At the HSE06+D3(BJ) level, wurtzite gallium arsenide shows a calculated Eg^dir of 1.406 eV. As measured, GaAs (F-43m) has a band gap of 1.4 eV (300 K). According to HSEsol, Cd2Sc2InGaO8 [C2/m, monoclinic] (-3% biaxial strain in the (010) plane) has a calculated Eg^dir of 3.216 eV.